DFT results

According to DFT-r2SCAN, silicon at the Σ9 (221)[1-10] symmetric tilt grain boundary in bcc molybdenum (one impurity atom per 0.89 nm²) (remark: not checked against measurements) has a free-surface segregation energy, ΔE_seg^FS, relative to substitutional solute in bulk Mo, for the lowest-energy site on either fracture surface (negative = segregation favored) of -1.45 eV.